DFT results

With LC-ωPBE-D3(BJ)/SMD//B3LYP-D4, we obtain for the aqueous cleavage of the Sc-N bond of ScF2(H2O)-NHSc(OH)2(H2O) (a cluster model of ScN) by H3PO4 (3 further explicit waters, etchant at 1 mol/L, a path on which the metal first binds the new group) (remark: this method missed its lab check; the change with temperature is unreliable; the metal has fewer neighbors than in many solids, so may react far more easily than its film; the metal may hold too few waters; ωB97M-V's barriers on metals are below measured ones; forms with a further bridge, which can be much lower, were left out) a per-bond log10 TST rate (rate in s⁻¹) for 1 M etchant at T = 80 °C of 3.9 and a per-bond log10 TST rate (rate in s⁻¹) for 1 M etchant at T = 160 °C of 5.6.

With r2SCAN with half a core hole, we obtain for the mean spectrum of 8 random O atoms in a-In-Zn-O (cation ratio In:Zn = 1:2) (pristine structure from quench run 7, 1 eV line broadening, absolute energy scale set by the measured peak of ZnO) (remark: not checked against measurements; a learned potential made the glass) an oxygen K-edge photoabsorption cross section at peak 1 of 2 of 0.98 Mb and an O K-edge absorption cross section at the 2nd of 2 peaks of 0.99 Mb.

With ωB97X-D3(BJ), we obtain for the ligand-exchange pathway from RuH3Cl + SiH4 to RuH4 + SiH3Cl in the gas phase (remark: a species has a lower, rearranged form; a species is a high-lying singlet, not what would really form) an entropy of reaction at 298 K and 1 bar of -1.2 J/(mol K) and a reaction zero-point energy change ΔE_ZPE of 1.9 kJ mol⁻¹.

With r2SCAN with HSE06 band edges, we obtain for substitutional chromium on the silicon site in zircon (ZrSiO4) (remark: less sure for a partly filled d or f shell; the host's gap may be too narrow; this method missed its lab check) a (1-/2-) defect level above the top of the valence band of 5.55 eV and a (1-/2-) defect level below the bottom of the conduction band of 0.90 eV.

With LAK on r2SCAN geometries, we obtain for an In atom (bonded to 6 O; 3.14 Å from the defect) at interstitial H (charge +1; as a hydroxyl; nearest metals Ga at 2.5 Å, In at 2.6 Å, In at 2.6 Å, In at 2.9 Å and In at 3.1 Å) in amorphous indium gallium zinc oxide with an atomic ratio of In:Ga:Zn = 5:1:3 (remark: such values missed their lab check, which had only other elements; a learned potential made the glass) a ¹¹⁵In NMR quadrupolar coupling parameter C_Q of -251 MHz.

Calculations on Ca substitutional at the Mo site of freestanding single-layer 2H-MoS2 with rev-vdW-DF2 (remark: not checked against measurements) yield a defect formation energy at q = 0 with bulk fcc Ca and bcc Mo reservoirs of 3.00 eV.

Calculations on Al(CH3)3Cl(ads) → Al(CH3)3(ads) + Cl(ads) on Al/Cu-terminated η2-CuAl(001) in the b < c < a axis setting with harmonic transition-state theory on r2SCAN+rVV10//rev-vdW-DF2 (remark: the same calculation in rev-vdW-DF2 missed its lab check on barriers; the saddle has no imaginary mode on a rigid slab; an earlier saddle may be higher) yield a log10 of the rate constant of the forward reaction in s⁻¹ at 200 °C of 10.9, a log10 of the rate constant of the forward reaction in s⁻¹ at 300 °C of 11.0, a log10 of the rate constant of the forward reaction in s⁻¹ at 400 °C of 11.1 and a log10 of the reverse rate coefficient in s⁻¹ per surface site at 300 °C, for unit coverages of the reacting species of 8.1.

Calculations on the aqueous cleavage of the Si-Si bond of Si(SiH3)(OH)2-SiH3 (a cluster model of silicon) by water (no further explicit waters, etchant at 1 mol/L, direct path with no adduct) with r2SCAN-D4/SMD//B3LYP-D4 (remark: this method missed its lab check) yield a largest free energy barrier at 25 °C measured from the reactants or any preceding minimum of 135.0 kJ mol⁻¹ and a log10 of the pseudo-first-order Eyring rate constant per bond in s⁻¹ at 25 °C in pure water of -10.9.

Calculations on an O atom (bonded to 1 In and 2 Ga at 1.83 to 2.30 Å) in amorphous In-Ga oxide (In:Ga = 1:5) (defect-free, quenched sample 8) with r²SCAN (remark: such values missed their lab check; a learned potential made the glass) yield a ¹⁷O quadrupolar coupling constant C_Q of 6.42 MHz and an electric-field-gradient (EFG) asymmetry η of 0.45.

Calculations on the complex formed by substitutional tin on the hafnium site and the nitrogen interstitial in monoclinic hafnium oxide (space group P2_1/c) (charge +1, atom: N with 2 O at 1.46 to 1.52 Å and 2 Hf at 2.15 to 2.43 Å, part of the defect) with HSE06 ΔSCF on r2SCAN geometries (remark: such values missed their lab check) yield a N 1s binding energy minus that of nitrogen substituting for oxygen in charge state -1 of 5.69 eV.

With HSE06 on r2SCAN geometries, we obtain for an O atom (bonded to 3 In and 1 Ga; 3.09 Å from the defect) at an O vacancy holding one H (charge +1; as H on metal; the missing O was bonded to 3 In and 1 Ga; nearest metals In at 2.1 Å, In at 2.1 Å, Ga at 2.4 Å, In at 2.6 Å and In at 3.6 Å) in a-In-Ga-O (cation ratio In:Ga = 3:1) (remark: such values missed their lab check; a learned potential made the glass) a ¹⁷O quadrupolar coupling constant C_Q of 2.83 MHz.

Calculations on the complex formed by substitutional fluorine on the oxygen site and substitutional lanthanum on the hafnium site in zircon-type hafnium silicate (charge -1, spin 1/2, about Cs symmetry, nucleus: Si with 3 O at 1.64 to 1.65 Å and 1 F at 1.85 Å, with the most spin) with PBEsol on HSE06 geometries (remark: this charge is never the stable one; the isotropic part lacks core polarization) yield a Si-29 contact hyperfine constant of -596 MHz and an A_dip(²⁹Si) (A∥ = A_iso + 2A_dip) of -34.5 MHz.

With r2SCAN+rVV10//rev-vdW-DF2, we obtain for bond scission in Co(CO)3(NO)* to give Co(CO)3* and NO* on Si-terminated CoSi2(111) with a pre-existing H adlayer of 8.1 atoms per nm² (1.12 nm² of surface per periodic cell) (remark: the same calculation in rev-vdW-DF2 missed its lab check on clean surfaces' barriers; the layer rearranges into a lower form than its reference; counts from the reactant's rearranged layer; the top may be too high, as its layer is in a higher form than the reactant's; DFT didn't follow the whole path) an activation energy from the adsorbed reactant of 0.17 eV.

Calculations on the band of the bend of OH bonded to Ga (the higher in wavenumber of 2 such; one mode per cell) at the reacting site before the step O-H* + Si(OEt)4 → O-Si(OEt)3* + EtOH on OH-terminated amorphous InGaZnO4 (6.9 OH nm⁻²) (cell covering 1.2 square nanometres) with GGA-PBEsol (remark: not checked against measurements; one small patch, and a learned potential made the glass; rough, from few k-points) yield an I_IR per cell (in-plane, x + y) of 93 km/mol.

With r2SCAN on HSE06 geometries, we obtain for the complex formed by substitutional calcium on the gallium site and substitutional tin on the gallium site in β-gallium oxide (space group C2/m) (charge +1, spin 1/2, on the Ga site with 6 O at a mean 2.00 Å and the Ga site with 6 O at a mean 2.00 Å, about C1 symmetry, nucleus: Ga with 6 O at 1.94 to 2.08 Å, 4.38 Å from the atom with the most spin) (remark: the isotropic part lacks core polarization; in a test radical the isotropic part was over 25% off the all-electron value) an isotropic hf interaction constant a of ⁶⁹Ga of -16.0 MHz and a dipolar hyperfine coupling T(⁶⁹Ga) (A∥ = A_iso + 2T) of 0.89 MHz.

With HSE06 ΔSCF on r2SCAN geometries, we obtain for amorphous In-Ga-Zn oxide (In:Ga:Zn = 1:2:1) (defect-free) (remark: such values missed their lab check; a learned potential made the glass) a ΔΔE_B(O 1s − In 3d), atom-averaged, relative to crystalline In2O3, highest of 8 quenched samples of 0.31 eV, a 1 × standard deviation of the change in the average binding-energy difference, O 1s minus In 3d, over 8 melt-quenched models of 0.09 eV, a shift in mean E_B(O 1s) − E_B(Zn 2p) with respect to crystalline ZnO, mean over 8 quenched samples of -0.23 eV, a ΔΔE_B(O 1s − Zn 2p), atom-averaged, relative to crystalline ZnO, lowest of 8 quenched samples of -0.32 eV, a ΔΔE_B(O 1s − Zn 2p), atom-averaged, relative to crystalline ZnO, highest of 8 quenched samples of -0.13 eV and a 1 × standard deviation of the change in the average binding-energy difference, O 1s minus Zn 2p, over 8 melt-quenched models of 0.07 eV.

Calculations on the reaction Ni(acac)2* + H* → Ni(acac)* + Hacac* on Al/Ni-terminated NiAl(110) precovered with 11.0 H per nm² (1.64 nm² cell, Hacac: acetylacetone (enol), acac: acetylacetonate) with harmonic transition-state theory on RPBE//rev-vdW-DF2 (remark: a lower path, on which other bonds change too, may exist; only an estimate, as no saddle converged; may be too fast, as any rise to the separated fragments isn't counted) yield a log10(k_f/s⁻¹) at 200 °C, per site at unit coverages of 3.8, a log10(k_f/s⁻¹) at 300 °C, per site at unit coverages of 5.6 and a log10(k_f/s⁻¹) at 400 °C, per site at unit coverages of 6.9.

Calculations on substitutional chlorine on the selenium site in α-germanium selenide (chemical potentials referenced to the elemental phases) with HSE (remark: not checked against measurements) yield a formation energy (E_F = E_g/2) of 0.02 eV.

Calculations on indium on the phosphorus site in zincblende indium phosphide (charge +2, spin 1, about C3v symmetry, nucleus: P with 4 In at 2.54 to 2.59 Å, 3.99 Å from the atom with the most spin, mean of 3 alike) with HSE (remark: the ground state is unsure; the isotropic part lacks core polarization) yield a ³¹P A-tensor principal component of least magnitude of 14.0 MHz, a middle principal phosphorus-31 HFC value by magnitude of 15.5 MHz and a ³¹P principal hyperfine coupling constant (largest in magnitude) of 39.8 MHz.

Calculations on the etch reaction AlF3(s) + 2 N2H4(g) → AlF3(N2H4)2(g) of AlF3 bulk (space group R-3c) with ωB97M-V//r2SCAN+rVV10 (remark: only r2SCAN+rVV10 has a lab check's verdict) yield a net reaction energy per atom removed of 0.41 eV.

With r²SCAN, we obtain for an O atom (bonded to 3 In; 2.45 Å from the defect) at an O vacancy holding one H (charge +1; as H on metal; the missing O was bonded to 3 In and 1 Ga; nearest metals Ga at 1.9 Å, In at 2.2 Å, In at 2.3 Å, In at 2.7 Å and Zn at 3.0 Å) in amorphous indium gallium zinc oxide with an atomic ratio of In:Ga:Zn = 3:1:2 (remark: not checked against measurements; a learned potential made the glass; without the cell's charged background, about 0.2 eV higher per unit of positive charge; with the core hole its sign may differ) an O 1s binding energy shift in the initial-state approximation, relative to the O mean in the pristine film of -0.14 eV and an initial-state oxygen 1s core-electron binding energy minus that of the same atom without the defect of 0.22 eV.

Calculations on substitutional Nb on one Si site 1.9 Å below the Si-terminated TaSi2(10-12) surface with r2SCAN+rVV10 on rescaled rev-vdW-DF2 geometries (remark: the same calculation in rev-vdW-DF2 missed its lab check on pure metals) yield a formation energy of substitutional Nb on the Si site (referenced to the elemental solids) of 1.79 eV and an energy of the impurity at this site relative to the same kind of site 4.2 Å deep (negative means more stable here) of -0.11 eV.

With r2SCAN on HSE06 geometries, we obtain for N on P's site next to a vacancy of Ga in zinc-blende GaP (space group F-43m) (charge -1, spin 1, about C3v symmetry, nucleus: P with 4 Ga at 2.36 to 2.37 Å, 3.92 Å from the atom with the most spin, mean of 3 alike) (remark: the isotropic part lacks core polarization) an A_iso(³¹P) of 14.4 MHz and a ³¹P dipolar HFC A_dip (A∥ = A_iso + 2A_dip) of 6.57 MHz.

With harmonic transition-state theory on RPBE//rev-vdW-DF2, we obtain for the reaction Pt(CH3)2(cod)* + O* → Pt(CH2)(CH3)(cod)* + OH* on Pt(111) (cod: 1,5-cyclooctadiene) (remark: a lower path, on which other bonds change too, may exist; a much lower path may exist) a log10(k_f/s⁻¹) at 200 °C, per site at unit coverages of -0.5, a log10(k_f/s⁻¹) at 300 °C, per site at unit coverages of 1.9 and a log10(k_f/s⁻¹) at 400 °C, per site at unit coverages of 3.6.